We ran SevenNet-0 (machine-learned potential) on Sr2ZrNbO6 (space group P4/mmm) and found that its C44 is 50.14 GPa, its Voigt-Reuss-Hill Poisson ratio ν_VRH is 0.308, its longitudinal acoustic velocity (polycrystalline average) is 6.845 km/s, its S-wave velocity of the polycrystalline material is 3.603 km/s and its Debye temperature from elastic wave velocities is 495.1 K.